Simulation summary

crystal & space group & case & theory & remark & result \\
\hline
α-Al2O3 & #167 & Li_Al defect, total spin moment of 0 μB in the 0 charge state and 1 μB in the -1 charge state & DD-r2SCAN & - & (0/−1) acceptor level above the valence band 1.91 eV; (0/−1) acceptor level below the conduction band 8.24 eV \\
aqueous cleavage of the Si-P bond of SiF3-PH2 (a cluster model of phosphorus-doped silicon) by F⁻ & - & 3 extra explicit H2O, [etchant] = 1 M, associative pathway & PBE0-D3(BJ)/SMD//B3LYP-D4 & this method missed its lab check; no saddle was found, so a constrained structure stands in for it; in ωB97M-V/SMD it lies below a neighboring minimum, so is no barrier from that side & ΔG‡(TS1) vs. separated reactants (Si–F formation, 25 °C) 36.4 kJ/mol \\
thermal ALD of Co on Co(0001) using Co(acac)2 and Zn(C2H5)2 & - & doses: 10 Pa for 2 s then 100 Pa for 10 s, with 5 s purges, acac: acetylacetonate & a mean-field microkinetic model on r2SCAN+rVV10//rev-vdW-DF2 (worse than guessing on published processes) & this model missed its lab check; the model has no sink for the precursor's carbon, so any that stays limits growth; the precursor may be bound too weakly, as this method favours another spin; saturation is unsure, as dense layers rebuild the surface; the cycles deposit an excess of the co-reactant's metal, with solid C favoured; the co-reactant alone keeps depositing its own metal & net growth per cycle (GPC) of Co at 100 °C 0.00 atoms/nm² \\
c-Si & - & Ga_Si–Ni_i, charge -1, atom: Ni with 6 Si at 2.30 to 2.38 Å, part of the defect & r2SCAN ΔSCF & such values missed their lab check, which had only other elements; one k-point can split like atoms by about 0.3 eV & Ni 2p core-level binding energy shift relative to interstitial Ni in charge state 0 -0.40 eV; initial-state contribution to the Ni 2p core-level shift relative to interstitial Ni in charge state 0 -0.34 eV; core-hole screening contribution to the Ni 2p binding-energy shift with respect to the nickel interstitial with charge 0 -0.06 eV \\